First-principles data

Al5 Nb1 Ni2(100) surface in No. 139, d_slab = 9.8 Å by HISS -> vacuum work function 4.55 eV
S5 Te1 Zr3, substitutional antimony impurity at the sulfur site (site 1 of 2) in a sheet, 1-in-20 replacement by PBEsol -> vacuum work function 5.64 eV
ZrAuIn in P63mc, (11-20) surface, 11.4 Å film by LDA -> vacuum work function 4.68 eV
Cr1 W2(110) surface in No. 139, d_slab = 10.8 Å by HSE06 -> vacuum work function 4.94 eV
Al3 Cu2 Ni1 Y3(10-10) surface in No. 189, d_slab = 6.0 Å by PBEsol -> vacuum work function 2.92 eV
Sb1 Sr2(100) surface in No. 139, d_slab = 9.9 Å by PBEsol -> vacuum work function 2.42 eV
Mo1 Ni2(11-20) surface in No. 191, d_slab = 10.1 Å by r2SCAN -> vacuum work function 4.89 eV
Ba1 Pt1 Si3(100) surface in No. 107, d_slab = 8.8 Å by HSE06 -> vacuum work function 3.64 eV
Ag8 Y1(101) surface in No. 139, d_slab = 7.6 Å by r²SCAN+SOC -> vacuum work function 3.97 eV
Cu2 La2 O5(010) surface in No. 55, d_slab = 5.2 Å by r2SCAN (remark: doubtful) -> vacuum work function 4.08 eV
Au1 Cu1 Mg1 Y1(110) surface in No. 216, d_slab = 7.1 Å by PBEsol -> vacuum work function 3.37 eV
Ni1 P1 Y2(010) surface in No. 38, d_slab = 11.6 Å by PBEsol -> vacuum work function 3.62 eV
Ir1 Ni5 Pt4(110) surface in No. 123, d_slab = 7.6 Å by r2SCAN -> vacuum work function 5.17 eV
Ag1 Mo1 Zr6(100) surface in No. 12, d_slab = 7.0 Å by r2SCAN -> vacuum work function 3.85 eV
Ir1 La6 Sn2(10-10) surface in No. 189, d_slab = 22.0 Å by vdW-DF-cx -> vacuum work function 1.77 eV
Co1 Mn1 Rh1 Zn1(110) surface in No. 216, d_slab = 6.1 Å by PBEsol -> vacuum work function 4.78 eV
S1 Zr3(010) surface in No. 63, d_slab = 5.0 Å by mBEEF -> vacuum work function 3.84 eV
Sc1 Ti3(001) surface in No. 63, d_slab = 4.7 Å by PBEsol -> vacuum work function 3.85 eV
Rh1 Ru1 Ti1 Zn1, thin film exposing the (110) face, ~9 Å thick, outermost Rh replaced by Co by r2SCAN -> vacuum work function 4.59 eV
Al2 O1 Y6(111) surface in No. 225, d_slab = 21.8 Å by HSE06 -> vacuum work function 3.56 eV
As1 S1 Th1(101) surface in No. 129, d_slab = 10.7 Å by PBEsol -> vacuum work function 4.09 eV
InBiS2 in P21/m, (100) surface, 12.5 Å film by r²SCAN+SOC -> vacuum work function 4.69 eV
Nb8 Pd1(001) surface in No. 69, d_slab = 6.9 Å by r²SCAN+SOC -> vacuum work function 4.65 eV
Cu1 Ge2 Mg3 Y3(10-10) surface in No. 189, d_slab = 18.6 Å by r2SCAN -> vacuum work function 3.01 eV
Al3 Hf3 Ni1 Pt2(10-10) surface in No. 189, d_slab = 6.1 Å by LDA -> vacuum work function 3.81 eV
Ta2Nb2Ru in I4/mmm, (110) surface, 6.8 Å film by vdW-DF3-opt1 -> vacuum work function 4.66 eV
palladium tetrafluoride, 2D slab by r2SCAN -> vacuum work function 9.60 eV
δ-Al3Ni2(11-20) surface, d_slab = 4.0 Å by HSE06 -> vacuum work function 4.58 eV
As1 In6 Sb5(110) surface in No. 38, d_slab = 8.4 Å by EV93 -> vacuum work function 3.61 eV
NiAu2 in I4/mmm, (110) surface, 6.0 Å film by HSE06 -> vacuum work function 5.20 eV
Nb2 Ta1(001) surface in No. 139, d_slab = 14.8 Å by MS-PBEl -> vacuum work function 3.51 eV
Al1 Ir1 Ta1(10-10) surface in No. 189, d_slab = 6.4 Å by r2SCAN -> vacuum work function 4.45 eV